Computed values

Q: What does HSE06 give for a neutral As vacancy (site 4 of 5) in B6As5Sb [Pm] (48-atom cell, from the pure elements) (remark: doubtful: it includes the strain energy of another functional's geometry)?
A: The defect formation energy is 6.4 eV.

Task: estimate the r2SCAN result for Cs₂InCrI₃Cl₃ [Fmm2, orthorhombic].
Answer: directionally averaged hole effective mass (harmonic mean) 0.195 m₀ and largest single-site spin moment (m_max) 2.973 Bohr magnetons

Q: What does PET-OMAD-S (machine-learned potential) give for BaMgGa [P4/nmm, tetragonal]?
A: The atomic volume is 29 A^3/atom.

Q: What does rVV10 give for Li4H16AsP3C4O12 [P1] (remark: doubtful: the cell isn't fully relaxed)?
A: The atomic volume is 10 A^3/atom.

Task: estimate the r²SCAN+SOC result for ScPt5Zn4 [P4/mmm].
Answer: DOS within ~0.2 eV of E_F 0.294 states/eV per atom

Task: estimate the MS-B86bl result for SnTaVS₆ [Cm, monoclinic].
Answer: net magnetization 0.2 μB/atom

Task: estimate the LDA result for the (110) surface of NiCu2Zn3 [P4/mmm] (5.6 Å film).
Answer: work function Φ 4.2 eV

Q: What does r2SCAN give for the TiNb₄Ge₃(100) surface [I4/mcm, tetragonal] (10.1-Å-thick slab)?
A: The mean nearest-neighbour distance is 2.619 Å, the slab thickness between the outermost nuclei is 9.225 Å and the shortest interatomic distance is 2.527 Å.

Task: estimate the HSE06 result for Co incorporated on the Mn sublattice (CoMn) (site 2 of 3) in Mn₄CrO₈ [C2/m, monoclinic] (1 in every 8 substituted) (remark: not the ground state; doubtful: it includes the strain energy of another functional's geometry).
Answer: substitutional energy 0.9 eV

Q: What does r2SCAN give for Pb incorporated on the Sn sublattice (PbSn) (site 2 of 3) in LuMn₆Sn₆ [P6/mmm, hexagonal] (1 in every 18 substituted)?
A: The unit cell dimension a is 5.660 Å, the lattice parameter c is 9.173 Å, the mean dopant–neighbour distance over the 6 closest atoms is 2.886 Å and the volume change per atom is 0.841 %.

Q: What does r2SCAN give for a neutral As vacancy defect (VAs) in zinc diarsenide [I4₁22, tetragonal] (As-rich environment, 24 atoms per supercell)?
A: The defect formation energy is 1.9 eV.

Q: What does PBEsol give for the UBiTe(100) surface [P4/nmm, tetragonal] (10.9-Å-thick slab)?
A: The DOS within ~0.2 eV of E_F is 2.451 states/eV per atom, the electron spin polarization in an energy window around E_F is 95.83 % and the largest single-site spin moment (m_max) is 2.417 Bohr magnetons.